{"formula": "C16H18ClNO", "sg": "#2", "xc": "r2SCAN+rVV10", "atomic volume [A^3/atom]": 9}
{"formula": "BaInNpBr6", "sg": "P-31c", "xc": "r2SCAN+U", "atomic volume [A^3/atom]": 41}
{"formula": "BeAl2B28", "sg": "#1", "xc": "r²SCAN", "atomic volume [A^3/atom]": 8}
{"formula": "PtTe2S6", "sg": "#12", "xc": "r2SCAN+rVV10", "atomic volume [A^3/atom]": 24}
{"formula": "Li4PmTm3Te8", "sg": "#166", "xc": "r2SCAN+rVV10", "atomic volume [A^3/atom]": 28}
{"formula": "HgCdCl2", "sg": "#166", "xc": "r2SCAN+rVV10", "atomic volume [A^3/atom]": 28}
{"formula": "BaAl2", "sg": "#129", "xc": "r²SCAN", "atomic volume [A^3/atom]": 29}
{"formula": "Bi2CmO4At", "sg": "P4/mmm", "xc": "r²SCAN", "atomic volume [A^3/atom]": 20}
{"formula": "AgCdO2", "sg": "#12", "xc": "r²SCAN", "atomic volume [A^3/atom]": 13}
{"formula": "Ba2Pd6InAl", "sg": "C2/m", "xc": "r²SCAN", "atomic volume [A^3/atom]": 23}
{"formula": "MgZr5Zn3", "sg": "#193", "xc": "r²SCAN", "atomic volume [A^3/atom]": 20}
{"formula": "NaV4O10", "sg": "#2", "xc": "r2SCAN+U", "atomic volume [A^3/atom]": 13}
{"formula": "CaAuInGa", "sg": "#12", "xc": "r²SCAN", "atomic volume [A^3/atom]": 22}
{"formula": "Li5CrI8", "sg": "#65", "xc": "r2SCAN+U+rVV10", "atomic volume [A^3/atom]": 29}
{"formula": "Ba5LaIn6", "sg": "#71", "xc": "r²SCAN", "atomic volume [A^3/atom]": 37}
{"formula": "Ag3Zn4", "sg": "#71", "xc": "r²SCAN", "atomic volume [A^3/atom]": 15}
{"formula": "CsRbSiTeS2", "sg": "#12", "xc": "r2SCAN+rVV10", "atomic volume [A^3/atom]": 34}
{"formula": "ZrTi3Zn4", "sg": "#123", "xc": "r²SCAN", "atomic volume [A^3/atom]": 16}
{"formula": "La4Co", "sg": "#141", "xc": "r²SCAN", "atomic volume [A^3/atom]": 33}
{"formula": "LiHgZn2F8", "sg": "Cmmm", "xc": "r²SCAN", "atomic volume [A^3/atom]": 12}
{"formula": "Ag3Sc3TiTe8", "sg": "#166", "xc": "r2SCAN+rVV10", "atomic volume [A^3/atom]": 27}
{"formula": "TiV3Al2C2", "sg": "#156", "xc": "r²SCAN", "atomic volume [A^3/atom]": 12}
{"formula": "BaCuSb", "sg": "#109", "xc": "r2SCAN+rVV10", "atomic volume [A^3/atom]": 28}
{"formula": "CoGaCrO4", "sg": "#91", "xc": "r2SCAN+U", "atomic volume [A^3/atom]": 10}